Si-Si scission by H₂F₃⁻(aq) (Si model cluster: Si(SiH₃)₂(OH)-SiH₃), 3 further explicit waters, etchant at 1 mol/L, an alternative to the lowest path found, associative path; r²SCAN-D4/SMD//B3LYP-D4 (remark: this method missed its lab check); ΔG‡(25 °C, largest rise from reactants or any earlier minimum): 84.4 kJ/mol
Si(OH)₃-GeH₃ + CH3C(O)OOH reaction in water (Si-Ge bond oxidation, cluster model of SiGe), 3 further explicit waters, etchant at 1 mol/L, an alternative to the lowest path found, one-step oxidation; r²SCAN-D4/SMD//B3LYP-D4 (remark: this method missed its lab check; ωB97M-V's barriers for Ge and SiGe are far above those from measured etch rates); ΔG‡(25 °C, largest rise from reactants or any earlier minimum): 54.7 kJ/mol
SiH₂(SiH₃)-SiH₃ + ClO⁻ reaction in water (Si–Si bond oxidation, silicon cluster model), 3 further explicit waters, etchant at 1 mol/L, multistep oxidation; DLPNO-CCSD(T)/CBS//B3LYP-D4 plus ωB97M-V/SMD solvation (remark: this method missed its lab check); ΔG‡(25 °C, largest rise from reactants or any earlier minimum): 63.4 kJ/mol; log10 of the Eyring rate constant per bond (s⁻¹) at 25 °C and 1 M etchant: 1.7
the aqueous cleavage of the Si-N bond of Si(NHSiH3)3-NH2 (a cluster model of silicon nitride) by H2SO4, 3 further explicit waters, etchant at 1 mol/L, its parts already together, an alternative to the lowest path found, associative path; r²SCAN-D4/SMD//B3LYP-D4 (remark: this method missed its lab check; rough, as a constrained structure stands in for a saddle; ωB97M-V's Si-N barriers are far below those from measured etch rates); ΔG‡(25 °C, largest rise from reactants or any earlier minimum): 52.1 kJ/mol
the aqueous cleavage of the Si-Si bond of SiH(SiH3)(OH)-SiH3 (a cluster model of silicon) by water (helped by H3PO4), 3 further explicit waters, etchant at 1 mol/L, an alternative to the lowest path found, direct path with no adduct; DLPNO-CCSD(T)/CBS//B3LYP-D4 plus ωB97M-V/SMD solvation (remark: this method missed its lab check); ΔG‡(25 °C, largest rise from reactants or any earlier minimum): 129.3 kJ/mol
aqueous cleavage of the Si-Ge bond of Si(OSiH3)2(GeH3)-GeH3 (a cluster model of SiGe under its native oxide) by F⁻, 3 further explicit waters, etchant at 1 mol/L, an alternative to the lowest path found, associative path; ωB97M-V/C-PCM//B3LYP-D4 (remark: this method missed its lab check; ωB97M-V's barriers for Ge and SiGe are far above those from measured etch rates); ΔG‡(25 °C, largest rise from reactants or any earlier minimum): 50.3 kJ/mol
aqueous etch step in which H₃PO₄ breaks the Si-N bond of Si(OH)₂-NH in silicon nitride modeled as the ring cluster Si(OH)₂NH(SiH₂NH)₂, 3 further explicit waters, etchant at 1 mol/L, associative path; PBE0-D3(BJ)/SMD//B3LYP-D4 (remark: this method missed its lab check; ωB97M-V's Si-N barriers are far below those from measured etch rates); ΔG‡(25 °C, largest rise from reactants or any earlier minimum): 27.3 kJ/mol; log10 of the Eyring rate constant per bond (s⁻¹) at 25 °C and 1 M etchant: 8.0
aqueous cleavage of the Si-O bond of Si(OH)3-OB(OH)3⁻ (a cluster model of borosilicate glass) by water, 3 further explicit waters, in pure water, an alternative to the lowest path found, associative path; PBE0-D3(BJ)/SMD//B3LYP-D4 (remark: this method missed its lab check); ΔG‡(25 °C, largest rise from reactants or any earlier minimum): 111.9 kJ/mol
the aqueous cleavage of the Zr-O bond of ZrF3-OZr(OH)3 (a cluster model of ZrO2) by F⁻, 3 further explicit waters, etchant at 1 mol/L, a path on which the metal first binds the new group; ωB97M-V/C-PCM//B3LYP-D4 (remark: this method missed its lab check; the metal has fewer neighbors than in many solids, so may react far more easily than its film; the metal may hold too few waters; ωB97M-V's barriers on metals are below measured ones; forms with a further bridge, which can be much lower, were left out); ΔG‡(25 °C, largest rise from reactants or any earlier minimum): 81.3 kJ/mol; log10 of the Eyring rate constant per bond (s⁻¹) at 25 °C and 1 M etchant: -1.4
the aqueous oxidation of the Si-H bond of Si(SiH3)(OH)2-H (a cluster model of silicon) by H2O2, 3 further explicit waters, etchant at 1 mol/L, multistep oxidation; r²SCAN-D4/SMD//B3LYP-D4 (remark: this method missed its lab check); ΔG‡(25 °C, largest rise from reactants or any earlier minimum): 61.2 kJ/mol; log10 of the Eyring rate constant per bond (s⁻¹) at 25 °C and 1 M etchant: 2.1
oxidation of the Ge–Si bond in the SiGe cluster model GeHF₂-SiH₃ by HO₂⁻ in water, 3 further explicit waters, etchant at 1 mol/L, multistep oxidation; LC-ωPBE-D3(BJ)/SMD//B3LYP-D4 (remark: this method missed its lab check; ωB97M-V's barriers for Ge and SiGe are far above those from measured etch rates); Δ‡G at 25 °C (greatest increase from the reactants or any preceding local minimum, counting those off the path): 72.4 kJ/mol; log10 of the Eyring rate constant per bond (s⁻¹) at 25 °C and 1 M etchant: 0.1
splitting in aqueous solution, by the F⁻ anion with the NH₄⁺ cation, of the Si–N bond in the Si(OH)₃-NH₂ cluster used to model silicon nitride, 3 further explicit waters, etchant at 1 mol/L, its parts already together, an alternative to the lowest path found, associative path; DLPNO-CCSD(T)/CBS//B3LYP-D4 plus ωB97M-V/SMD solvation (remark: this method missed its lab check; ωB97M-V's Si-N barriers are far below those from measured etch rates); ΔG‡(25 °C, largest rise from reactants or any earlier minimum): 47.6 kJ/mol